Computed values

Task: estimate the r2SCAN on HSE06 geometries result for the zirconium–scandium complex (Zr_Al–Sc_Al) in w-AlN (charge -1, spin 1, about Cs symmetry, nucleus: Al with 4 N at 1.87 to 1.88 Å, 2.89 Å from the atom with the most spin, mean of 2 alike) (remark: the isotropic part lacks core polarization).
Answer: isotropic component of the aluminum-27 hyperfine interaction 3.74 MHz and ²⁷Al anisotropic hyperfine constant b (A∥ = a + 2b) 0.74 MHz